formula; case; theory; remark; harmonic ΔG_ads at 200 °C, 10 Pa [eV]; harmonic ΔG_ads at 300 °C, 10 Pa [eV]; harmonic ΔG_ads at 400 °C, 10 Pa [eV]
CH3I* on Si-terminated t-WSi2(112); -; rev-vdW-DF2; this method missed its lab check on binding energies; 0.56; 0.78; 0.99
C2H4 adsorbed on the Ru(10-11) surface; -; r2SCAN+rVV10//rev-vdW-DF2; the same calculation in rev-vdW-DF2 missed its lab check on binding energies; -0.71; -0.46; -0.21
SiCl2I2 adsorbed on the (111) facet of CoSi2 with Si as the terminating layer; -; r2SCAN+rVV10//rev-vdW-DF2; the same calculation in rev-vdW-DF2 missed its lab check on binding energies; 0.76; 1.03; 1.29
Al(EtCp)(CH3)2 adsorbed on Al/Ni-terminated NiAl(110); -; r2SCAN+rVV10//rev-vdW-DF2; the same calculation in rev-vdW-DF2 missed its lab check on binding energies; -0.10; 0.22; 0.54
H2 adsorbed on W(110); -; RPBE//rev-vdW-DF2; the same calculation in rev-vdW-DF2 missed its lab check on binding energies; 0.70; 0.90; 1.09
SiH3Cl adsorbed on Si-terminated ZrSi2(021) (axes c < a < b); -; rev-vdW-DF2; this method missed its lab check on binding energies; 0.66; 0.89; 1.11
NHNH adsorbed on the Rh(211) surface; -; RPBE//rev-vdW-DF2; the same calculation in rev-vdW-DF2 missed its lab check on binding energies; -0.15; 0.12; 0.39
CH3CH(CH3)CH3 adsorbed on the Mo/N-terminated (001) surface of β-Mo2N; -; rev-vdW-DF2; this method missed its lab check on binding energies; 0.57; 0.80; 1.02
adsorbed IrI3 on the Si-terminated (011) facet of IrSi (axes chosen so that b < a < c); -; r2SCAN+rVV10//rev-vdW-DF2; the same calculation in rev-vdW-DF2 missed its lab check on binding energies; -4.12; -3.82; -3.52
adsorbed SiF2I2 on Co/Si-terminated CoSi(100); -; rev-vdW-DF2; this method missed its lab check on binding energies; 0.07; 0.33; 0.59
CH2CO adsorbed on the Ir(111) surface; -; RPBE//rev-vdW-DF2; the same calculation in rev-vdW-DF2 missed its lab check on binding energies; 0.54; 0.82; 1.10
surface-bound CH3 on (210)-oriented HfSi (silicon termination, axial lengths b < c < a); -; RPBE//rev-vdW-DF2; the same calculation in rev-vdW-DF2 missed its lab check on binding energies; -0.06; 0.19; 0.43
SiF3CH3 adsorbed on Si-terminated tetragonal MoSi2(112); -; r2SCAN+rVV10//rev-vdW-DF2; the same calculation in rev-vdW-DF2 missed its lab check on binding energies; 0.80; 1.02; 1.24
atomic F adsorbed on Si-terminated C49-TiSi2(021) (axes a < c < b); -; r2SCAN+rVV10//rev-vdW-DF2; the same calculation in rev-vdW-DF2 missed its lab check on binding energies; -4.11; -3.90; -3.69
cyclo-CH2CH2CH2CH2CH2_ads at the Al/Co-terminated CoAl(110) surface; -; rev-vdW-DF2; this method missed its lab check on binding energies; 0.64; 0.89; 1.13
AlHBr2 adsorbed on Mo(110); -; rev-vdW-DF2; "this method missed its lab check on binding energies; some starts fell apart, so it may be short-lived"; -1.61; -1.35; -1.10
adsorbed CO on Al/Sc-terminated Al3Sc(111); -; optB88-vdW//rev-vdW-DF2; "the same calculation in rev-vdW-DF2 missed its lab check on binding energies; some starts fell apart, so it may be short-lived"; -0.07; 0.15; 0.37
SiF2 adsorbed on the (110) facet of Mo3Si with Si as the terminating layer; -; rev-vdW-DF2; this method missed its lab check on binding energies; -0.67; -0.42; -0.17
single-atom F adsorbate on the Co(0001) facet; -; rev-vdW-DF2; this method missed its lab check on binding energies; -3.39; -3.18; -2.97
Al(CH3)BrCl adsorbed on the (110) facet of Al3Ta with Al as the terminating layer; -; RPBE//rev-vdW-DF2; the same calculation in rev-vdW-DF2 missed its lab check on binding energies; 0.18; 0.45; 0.72
Ni(dmap)2 adsorbed on Ni(111); dmap: 1-dimethylamino-2-propoxide; r2SCAN+rVV10//rev-vdW-DF2; the same calculation in rev-vdW-DF2 missed its lab check on binding energies; -1.61; -1.32; -1.03
Al(N(CH3)2)2Br* on Al-terminated Al3Ti(110); -; optB88-vdW//rev-vdW-DF2; the same calculation in rev-vdW-DF2 missed its lab check on binding energies; -1.30; -0.98; -0.66
HF adsorbate on a Ni/Si-terminated NiSi(010) slab (bulk axes b < a < c); -; rev-vdW-DF2; this method missed its lab check on binding energies; 0.71; 0.90; 1.08
atomic I adsorbate on the Si termination of PtSi(011) (b < a < c); -; rev-vdW-DF2; this method missed its lab check on binding energies; -1.73; -1.53; -1.33
cyclo[CH(SiCl3)CHCHCHCH](ads) on TiSi(210) (Si-terminated, axis convention b < c < a); -; rev-vdW-DF2; this method missed its lab check on binding energies; 0.33; 0.60; 0.87
CH3CH(CH3)CH3 adsorbed on the (100) facet of RuAl with Al as the terminating layer; -; optB88-vdW//rev-vdW-DF2; the same calculation in rev-vdW-DF2 missed its lab check on binding energies; 0.63; 0.84; 1.05
SiCl3I adsorbed on Si-terminated NbSi2(10-12); -; r2SCAN+rVV10//rev-vdW-DF2; the same calculation in rev-vdW-DF2 missed its lab check on binding energies; 0.71; 0.96; 1.21
atomic I adsorbed on Ru/Si-terminated CsCl-type RuSi(110); -; rev-vdW-DF2; this method missed its lab check on binding energies; -1.74; -1.54; -1.34
CO adsorbed on the Pt(111) surface; -; RPBE//rev-vdW-DF2; the same calculation in rev-vdW-DF2 missed its lab check on binding energies; -0.23; 0.01; 0.25
AlH2(iPr-amd) adsorbed on Cu(111); iPr-amd: N,N'-diisopropylacetamidinate; rev-vdW-DF2; "this method missed its lab check on binding energies; some starts fell apart, so it may be short-lived"; -0.39; -0.10; 0.17
Al(C2H5)2(acac) on Al/Ir-terminated IrAl(110); acac: acetylacetonate; r2SCAN+rVV10//rev-vdW-DF2; "the same calculation in rev-vdW-DF2 missed its lab check on binding energies; a bond is so stretched that an adsorbate may be little more than its pieces"; -0.64; -0.26; 0.12
Al(N(CH3)2)Cl2 adsorbed at the Al/Rh-terminated (110) face of RhAl; -; r2SCAN+rVV10//rev-vdW-DF2; the same calculation in rev-vdW-DF2 missed its lab check on binding energies; -1.18; -0.89; -0.61